Simulation summary

wurtzite BeO [P63mc], B on Be's site next to interstitial H, charge -2, C1 symmetry, atom: the defect's H, with 1 B as neighbours by r2SCAN => largest eigenvalue of the on-site force-constant matrix (all other atoms held fixed) 31.3 eV/Å², second-largest eigenvalue of the single-atom Hessian (all other atoms frozen) 6.00 eV/Å², lowest eigenvalue of the single-atom Hessian (all other atoms frozen) 4.38 eV/Å², harmonic zero-point energy difference (H minus D) 93 meV
CoSi(100) slab with one C atom substituted at the Co site 3.0 Å below its Co/Si-terminated surface, C shifts off the site during geometry optimization by r²SCAN+rVV10 on rescaled rev-vdW-DF2 geometries (remark: the same calculation in rev-vdW-DF2 missed its lab check on pure metals; the slab may have a lower magnetic state; the clean slab may be magnetic; metastable, as the impurity lies lower away from the site) => E_f(C_Co) referenced to CH4(g) − 2 H2(g) and to FM bulk Co 4.60 eV
CH3CH(ads) → CH2CH(ads) + H(ads) on Si-terminated RhSi(011) (MnP type, axes b < a < c) by rev-vdW-DF2 => TS C···H distance (bond cleavage) 1.59 angstrom, TS imaginary mode frequency with a frozen slab (absolute value) 780 1/cm, total net Bader charge of the adsorbed species in the TS geometry -0.69 e, ΔZPE‡ (forward) -0.16 eV
amorphous In-Ga oxide (In:Ga = 1:5), Ga atom (neighbours O at 1.85, 1.85, 1.86 and 1.93 Å; nearest metal Ga at 3.05 Å; 4.61 Å from the defect) at an O vacancy (charge +1; the missing O was bonded to 1 In and 2 Ga; nearest metals Ga at 1.8 Å, Ga at 2.0 Å, In at 2.1 Å, Ga at 3.6 Å and Ga at 3.6 Å) by HSE06 on r²SCAN geometries (remark: not checked against measurements; a learned potential made the glass; this method's Ga and In couplings were 30 to 70% too small in two measured radicals; the isotropic part lacks core polarization; this form is never the stable one in HSE06) => isotropic ⁶⁹Ga hyperfine interaction A_iso 53.6 MHz, smallest-magnitude principal value of the ⁶⁹Ga hyperfine tensor 50.7 MHz, ⁶⁹Ga HFC tensor principal value of intermediate magnitude 51.2 MHz, ⁶⁹Ga hyperfine principal value (largest in magnitude) 58.7 MHz
gas-phase reaction HN(CH3)2 → CH3NCH2 + H2 by rev-vdW-DF2//PBE0-D3(BJ) (remark: the same calculation in ωB97M-V missed its lab check on main-group barriers) => activation enthalpy ΔH‡ at 298 K, one step 382.1 kJ mol⁻¹
amorphous Si3N4 with 4.3 F and 4.3 NH per nm², etch step (*N)2SiF2 + COF2(g) → (*N)SiF3 + *N(COF) (COF2 breaking the Si-N back bond; once the site has reacted with 1 HF), at the Si that starts bonded to F at 1.58, F at 1.58, N at 1.72 and N at 1.74 Å, whose 1.72 Å bond breaks, 1.16 nm² cell by HSE06-D3(BJ)//r²SCAN+rVV10 (remark: r2SCAN+rVV10 missed its lab check on barriers; its edge-sharing tetrahedra may be unusually reactive; one patch of a glass that a learned potential made; one site of one small amorphous model; the surface is metastable, as it has a lower form) => ΔE‡ relative to the adsorbed reactants 1.12 eV, transition state energy ETS referenced to the free reactants 0.72 eV, energy barrier for the reverse reaction 1.82 eV, effective barrier (largest energy rise from an earlier to a later state along the pathway) 1.12 eV
WS2 (2H, freestanding monolayer, 2% biaxial tension) with Nb in place of one W atom by dielectric-dependent range-separated hybrid r²SCAN (remark: such values missed their lab check) => (0/-1) CTL above the VBM 0.91 eV, (0/-1) CTL below the CBM 1.51 eV, vacuum-referenced (0/-1) charge transition level -5.41 eV
the reaction Ti(N(CH3)2)2Cl2* + SiI3* → Ti(N(CH3)2)2Cl* + SiClI3* on Si-terminated C54-TiSi2(111) by harmonic transition-state theory on r²SCAN+rVV10//rev-vdW-DF2 (remark: the same calculation in rev-vdW-DF2 missed its lab check on barriers; a lower path, on which other bonds change too, may exist; further bonds break past the saddle) => log10 of the forward rate coefficient in s⁻¹ per surface site at 200 °C, for unit coverages of the reactants -5.0, log10 of the forward rate coefficient in s⁻¹ per surface site at 300 °C, for unit coverages of the reactants -1.8, log10 of the forward rate coefficient in s⁻¹ per surface site at 400 °C, for unit coverages of the reactants 0.4, log10(k_rev/s⁻¹) at 300 °C, per site at unit coverages 10.1
bare W(110), reaction Hf(NMe2)4 → C8H23HfN4* + H* (by C-H scission; Hf(NMe2)4 = tetrakis(dimethylamido)hafnium) at a full inhibitor layer of methanethiol (bound by MeSH → CH3S* + ½ H2; 8.1 per nm²), 1.48 nm² cell, gas at 10 Pa by transition-state theory on optB88-vdW//r²SCAN+rVV10 (remark: not checked against measurements; a product has no bond to the surface, and might desorb; with estimated vibrations) => log₁₀ of the net reaction rate per surface site (s⁻¹) at 150 °C, side reactions ignored -39.2, log₁₀ of the net reaction rate per surface site (s⁻¹) at 250 °C, side reactions ignored -33.1, log₁₀ of the net reaction rate per surface site (s⁻¹) at 350 °C, side reactions ignored -28.8
wurtzite AlN [No. 186], ruthenium substituting for aluminum (RuAl) by DD-RSH-CAM (remark: less sure for a partly filled d or f shell) => (0/-1) CTL above the VBM 3.70 eV, (0/-1) CTL below the CBM 2.70 eV, (-1/-2) CTL above the VBM 5.00 eV, (-1/-2) CTL below the CBM 1.39 eV
gaseous Si(vinyl), name: vinylsilicon by binary-encounter-Bethe (BEB) theory on Hartree-Fock orbitals with an ωB97M-V threshold (remark: not checked against measurements) => peak value of the total electron ionisation cross-section Q_ion 8.99 Å², incident electron energy at maximum ionization cross section 60 eV
zinc-blende GaP [F-43m], vacancy of Ga next to a vacancy of P, charge +1, spin 1/2, about Cs symmetry, nucleus: P with 4 Ga at 2.36 to 2.38 Å, 3.86 Å from the atom with the most spin, mean of 2 alike by PBEsol on HSE06 geometries => Voronoi spin population of the atom 0.043 electrons
WC [No. 187], random distribution of O on the C sublattice, 11.8 defects per 100 lattice sites, i.e. 24% of the C sublattice by r²SCAN on PBEsol geometries => electronic density of states at the Fermi energy, N(EF) 0.32 states/(eV atom)
cubic InP [No. 216], iodine substituting for phosphorus (IP), q = +2, n_def = 1 × 10²⁰ cm⁻³, no scattering by free carriers by PBEsol (partly with r²SCAN force constants) + T-matrix and Boltzmann transport (remark: the same calculation in r2SCAN missed its lab check on dopants that give free carriers; the defect's scattering is probably a little low) => avg. phonon-defect relaxation rate 1/τ_def (f = 0.5 THz) 0.15 ns⁻¹, avg. phonon-defect relaxation rate 1/τ_def (f = 1 THz) 8.6 ns⁻¹, avg. phonon-defect relaxation rate 1/τ_def (f = 1.5 THz) 93 ns⁻¹, avg. phonon-defect relaxation rate 1/τ_def (f = 2 THz) 59 ns⁻¹, avg. phonon-defect relaxation rate 1/τ_def (f = 3 THz) 210 ns⁻¹
O vacancy near the interface of SiO2 on Si0.75Ge0.25(001) at the in-plane lattice constant of Si, 0.9 Å into the Si0.75Ge0.25 from interface 1, total charge 0, reaction: Si-Si + H2 → Si-H + H-Si by HISS (remark: one path at one site in one model; not checked against measurements) => barrier height for the reverse reaction 2.33 eV
GaAl7N8 [No. 8], zirconium substituting for gallium (ZrGa), atomically ordered alloy by DD-RSH-CAM => nearest-neighbour Zr–N distance, charge state +1 2.02 angstrom, distance of the Zr atom from the lattice site, charge +1 0.07 angstrom, nearest-neighbour Zr–N distance, charge state 0 2.04 angstrom, distance of the Zr atom from the lattice site, charge 0 0.23 angstrom, nearest-neighbour Zr–N distance, charge state -1 2.13 angstrom, distance of the Zr atom from the lattice site, charge -1 0.36 angstrom
F-terminated amorphous Al2O3 (7.2 F nm⁻²), Cl atom (bonded to Zr, and to Al of the surface) of intact adsorbed ZrCl4, surface concentration Γ = 0.90 nm⁻² by PBEsol ΔSCF on r²SCAN+rVV10 geometries (remark: its lab check passed, but had no case like this; one small patch, and a learned potential made the glass; the surface is metastable, as it has a lower form; a bond of the surface opens) => BE(Cl 2p3/2) relative to E_vac of the surface prior to adsorption (single-line experimental calibration) 205.55 eV
homolytic cleavage of the B–I bond in gaseous BI by CCSD(T)//ωB97X-D3(BJ) (remark: not checked against measurements) => D_0 3.35 eV
acid dissociation [Hg(H2O)6]²⁺ ⇌ [Hg(OH)(H2O)2]⁺ + 3 H2O + H⁺ in water by r²SCAN-D4/SMD//B3LYP-D4 with no outer waters and a literature proton hydration energy (remark: the same calculation in ωB97M-V/SMD missed its lab check; the method's mean absolute error on like measurements is 4.0 log units) => pK_a at 25 °C -0.4
elementary step CCHCHCHCCC* → CCHCHCHC* + C2* on CoAl(110) with mixed Al/Co termination by RPBE//rev-vdW-DF2 => activation energy from the adsorbed reactant 0.36 eV
ZnTe [No. 216], slip by 1/2[1-10] on the (111) plane, slip between the closely spaced atomic planes (glide set) by r2SCAN (remark: not checked against measurements) => γus (normal relaxation only) 2024 mJ/m², u_max/u_slip on the γ-line, with relaxation only perpendicular to the slip plane 0.5, theoretical shear strength from the maximum slope of the γ-surface slip path, with relaxation only perpendicular to the slip plane 17.15 GPa
Si3Ge (P-4m2) with In on 1.04% of the Si sites (3.8×10²⁰ cm⁻³), ordered alloy, periodic array of neutral dopants, site beside 2 Si and 2 Ge, at the undoped r2SCAN lattice, site symmetry mm2, no spin-orbit coupling by r2SCAN (remark: not checked against measurements; another form is close in energy, and other methods may prefer it) => shift of the valence band maximum on doping, referenced to the host atomic cores 0.125 eV, unfolded spectral weight of the valence band maximum 83 %, In character of the VBM 5.8 %, ΔEC on doping (host-core aligned) 0.021 eV, remaining spectral weight at the bottom of the conduction band 99 %, atom-projected weight of In at the conduction band edge EC 0.5 %
CoH(PF3)(a) → CoH(a) + PF3(a) on the cobalt (0001) surface by harmonic transition-state theory on optB88-vdW//rev-vdW-DF2 (remark: the same calculation in rev-vdW-DF2 missed its lab check on barriers; a ligand is bound by another atom than usual) => log10 of the forward rate constant in s⁻¹ at 200 °C 7.7, log10 of the forward rate constant in s⁻¹ at 300 °C 8.6, log10 of the forward rate constant in s⁻¹ at 400 °C 9.3
gaseous Mo(CO)4(PMe3), name: tetracarbonyl(trimethylphosphine)molybdenum by PBE0-D3(BJ)//ωB97X-D3(BJ) (remark: not checked against measurements) => vertical ionization potential 7.53 eV, adiabatic ionization potential 7.26 eV, EA_vert 1.21 eV, adiabatic electron affinity Eea 1.42 eV, vertical electron detachment energy of the anion 1.69 eV